{"compound": "bare Ir(111)", "system": "surface Ir atom (bonded to H and 9 Ir, and to Si of the adsorbate; 0.2 Å above the adsorbate-free surface's top heavy atom) beside the adsorbed product of the step SiH2Cl* → SiH2* + Cl* (earlier: SiH2Cl2 dissociates at its bond to Cl), coverage 0.98 per nm²", "method": "r2SCAN+rVV10", "remark": "one H had left the Si atom beforehand, which the equation doesn't show; the product may have lower forms", "bond length d(Ir-H) [Å]": 1.59, "Ir-Ir bond length (min) [Å]": 2.66, "maximum Ir–Ir bond length [Å]": 2.89, "Ir(surface)-Si(adsorbate) bond distance [Å]": 2.35}